Calculated properties

cleavage of the Sn-O bond of a Sn(OH)3-OSn(OH)2CH3 model cluster (tin-oxo resist) by the anion OH⁻ in water, 3 further explicit waters, etchant at 1 mol/L, hydrolysis by PBE0-D3(BJ)/SMD//B3LYP-D4 (remark: this method missed its lab check; includes the metal's uptake of water; the metal may hold too few waters; forms with a further bridge, which can be much lower, were left out) => Gibbs free energy of association of the separated reactants into the reactant complex at 25 °C -80.0 kJ/mol, activation free energy ΔG‡ for breaking the Sn-O bond at 25 °C (referenced to infinitely separated reactants) -47.1 kJ/mol, ΔGPC relative to isolated reactants (T = 25 °C) -61.8 kJ/mol
rock-salt magnesia, complex of a magnesium-site vacancy and lithium substituting for magnesium, charge -1, spin 1, about C2v symmetry, nucleus: O with 5 Mg at 2.02 to 2.07 Å, 3.06 Å from the atom with the most spin, mean of 2 alike by r²SCAN on HSE06 geometries => nuclear quadrupole coupling constant of ¹⁷O 0.91 MHz, Voronoi atomic spin population ρ 0.101 electrons